crystal  symmetry  method  remark  result
V$_3$Tc$_3$MnRu  R$\bar{3}$m  r²SCAN  -  density 9.26 g/cm3; E$_{hull}$ (compound itself excluded from the hull) 27 meV per atom; E$_{coh}$ 5.63 eV atom⁻¹; electronic density of states at the Fermi level N(E$_F$) 0.47 per eV per atom
Co$_2$NiP  I$\bar{4}$  r2SCAN+rVV10  the magnetic order is undecided  largest atomic magnetic moment 1.78 Bohr magnetons; magnetisation μ$_{0M}$ 0.31 T; absolute DOS spin polarization at E$_F$ 17 %; E(lowest non-FM order) − E(FM) -3.5 meV per magnetic atom
Al$_2$NbO$_5$  P2$_1$/c  r²SCAN  -  heat of formation -3.08 eV atom⁻¹
Nb$_{15}$Al$_3$Sn$_2$  R32  r²SCAN  -  density 7.92 g/cm3; E$_{hull}$ (compound itself excluded from the hull) 23 meV per atom; E$_{coh}$ 5.91 eV atom⁻¹; electronic density of states at the Fermi level N(E$_F$) 1.45 per eV per atom